Computed values

[DFT (LDA)] Na2LiMnH6 (space group P-3m1): C44 = 5.22 GPa, highest spin magnetic moment among all atomic sites = 1.629 μ_B, Voigt-Reuss-Hill Poisson ratio ν_VRH = 0.234, longitudinal sound speed in the polycrystalline material = 4.622 km s⁻¹, polycrystalline transverse sound velocity = 2.723 km s⁻¹, Debye temperature ΘD from the average sound velocity = 410.4 K
[vdW-DF-cx] hexagonal LuHI2 (space group P6_3/mmc), +1.6% uniaxial strain along [11-20]: calculated minimum direct band gap = 3.106 eV
[DFT (r2SCAN)] tetragonal VTaP2O10 (space group P4mm), at 2 GPa: onset energy of strong light absorption (abs. coeff. 10/μm) = 2.462 eV, optical reflectivity at a wavelength of 589 nm = 18.43 %, index of refraction at 589 nm = 2.499, optical constant k at λ = 589 nm = 0.106, index of refraction at 193 nm = 1.901, optical constant k at λ = 193 nm = 1.169
[MEAM (force field)] orthorhombic Co2Cr (space group Cmcm): average volume per atom = 11.2 Å^3/atom
[DFT-PBEsol] hexagonal Ni3Co (space group P-6m2), +1.5% biaxial strain in the (0001) plane: calculated Eg = 0.00 eV
[DFT (r2SCAN)] ZnAl2O4 spinel (space group Fd-3m), +1.2% biaxial strain in the (111) plane: calculated minimum direct band gap = 4.540 eV
[DFT-PBEsol] orthorhombic Ag5Mn (space group Amm2) (remark: not the ground state): average volume per atom = 16.4 Å^3/atom
[hybrid DFT (HSE06)] La2PtP2 (space group P63/mmc): density of electronic states g(E) within roughly 0.2 eV on either side of the Fermi level = 0.172 states/eV per atom
[DFT-PBEsol] orthorhombic Sn2HfLa2 (space group Immm): Debye temperature ΘD from the average sound velocity = 236.7 K
[DFT (r2SCAN)] tetragonal Rb3SeO4F (space group I4/mcm): average volume per atom = 19.2 Å^3/atom
[DFT (r2SCAN)] hexagonal Au2Sr (space group P6/mmm): bulk modulus K = 59 GPa
[DFT (r2SCAN)] MnRh2Pd6 (space group C2/m) (remark: not the ground state): density of electronic states g(E) within roughly 0.2 eV on either side of the Fermi level = 1.088 states/eV per atom, spin polarization near the Fermi level = -5.53 %, highest spin magnetic moment among all atomic sites = 4.174 μ_B
[DFT (r2SCAN)] Pd (space group Fm-3m): density of electronic states g(E) within roughly 0.2 eV on either side of the Fermi level = 2.176 states/eV per atom, mean carrier speed at the Fermi energy = 2.918 10⁵ m/s, VRH shear modulus G = 46.68 GPa, isotropic Young's modulus in the Voigt–Reuss–Hill (VRH) scheme = 129.2 GPa, C11 = 216.8 GPa, C12 = 169.4 GPa; vs experiment: shear modulus 43 GPa (polycrystal), Young's modulus 121 GPa (fcc, 293 K, dynamic), C11 234.1 GPa (fcc, 0 K), C12 176 GPa (cubic, single crystal)
[SevenNet-l3i5 (machine-learned potential)] rhombohedral RuSr3O6 (space group R-3): C44 = 24.45 GPa, Voigt-Reuss-Hill Poisson ratio ν_VRH = 0.351, longitudinal sound speed in the polycrystalline material = 5.242 km s⁻¹, polycrystalline transverse sound velocity = 2.509 km s⁻¹, Debye temperature ΘD from the average sound velocity = 331.5 K
[mBEEF] trigonal Ru3Nb3Ge2Si (space group P31m) (remark: doubtful: it includes the strain energy of another functional's geometry): ΔHf = -0.58 eV per atom
[DFT-PBEsol] tetragonal GaNbTiHf (space group P4mm): C13 = 102.1 GPa, C33 = 172.5 GPa, C44 = 67.61 GPa, Voigt-Reuss-Hill Poisson ratio ν_VRH = 0.339
[TASK] Cs3ReO4 (space group Imm2): reciprocal of the direction-averaged inverse hole effective mass = 3.721 mₑ
[r2SCAN+rVV10] monoclinic W3SSe5 (space group Cm): ΔHf = -0.48 eV per atom
[PET-OMAD-S (machine-learned potential)] rhombohedral Ga2B2N3Sb (space group R3m) (remark: without LO-TO splitting): highest phonon wavenumber at q = 0 (without LO–TO splitting) = 1088 cm⁻¹
[DFT-PBEsol] Zn3WN4 (space group I-42m): electron band mass = 0.65 mₑ
[r2SCAN+SOC] tetragonal ZnBaSb2 (space group P4/nmm), +1.6% biaxial strain in the (001) plane: E_strained − E_unstrained = 4.119 meV per atom, half-trace of the in-plane stress tensor (compression negative) = 1.344 GPa
[hybrid DFT (HSE06)] monoclinic GaAlIn3P2As3 (space group Pm), -2.4% uniaxial strain along [001], other dimensions held: calculated minimum direct band gap = 1.202 eV, E_strained − E_unstrained = 6.169 meV per atom, σ (uniaxial, tension positive) = -3.385 GPa
[DFT-PBEsol] orthorhombic CoVGe (space group Pnma) (remark: doubtful: the average over energy may be far from the value at the Fermi level itself, and can even change the other way): density of electronic states g(E) within roughly 0.4 eV on either side of the Fermi level = 0.914 states/eV per atom
[TPSS] orthorhombic CuPdRhZr (space group Pmmm): average volume per atom = 15.1 Å^3/atom
[PBEsol+D3(BJ)-ATM] trigonal TiTa2Sr3O9 (space group P-3m1), -1.6% uniaxial strain along [11-20]: density of electronic states g(E) within roughly 0.4 eV on either side of the Fermi level = 0.212 states/eV per atom, E_strained − E_unstrained = 2.299 meV per atom, σ (uniaxial, tension positive) = -3.716 GPa
[DFT-PBEsol] monoclinic CuAgRu6 (space group C2/m), on the lattice of Co6AgCu: nearest-neighbor distance averaged over all atoms = 2.480 Å, avg. NN distance at the Ru site (12 neighbors) = 2.522 Å
[DFT (r2SCAN)] CsKInBi (space group R3m): lowest optical phonon frequency at Γ (imaginary shown as negative) = 46.33 cm⁻¹
[HISS] MgLi5Mn3Ni3 (space group Imm2): density of electronic states g(E) within roughly 0.4 eV on either side of the Fermi level = 0.307 states/eV per atom, spin polarization near the Fermi level = -28.32 %, highest spin magnetic moment among all atomic sites = 4.445 μ_B
[DFT-PBEsol] AlB2-type TiB2 (space group P6/mmm), +3.6% uniaxial strain along [11-20], other dimensions held: calculated Eg = 0.00 eV; vs experiment: unstrained TiB2 (P6/mmm): band gap 0 eV (a metal, no gap)
[DFT-PBEsol] tetragonal Sn3PdP4 (space group I-42m): average volume per atom = 23.9 Å^3/atom
[vdW-DF-C09] tetragonal Au2CuAg2 (space group I4mm), on the lattice of Ag2CuIn2: density of electronic states g(E) within roughly 0.2 eV on either side of the Fermi level = 0.323 states/eV per atom
[rigid-ion Morse (force field)] orthorhombic TiMg2O4 (space group Imma), -2.4% biaxial strain in the (010) plane, other dimensions held: E_strained − E_unstrained = 13.91 meV per atom, half-trace of the in-plane stress tensor (compression negative) = -8.969 GPa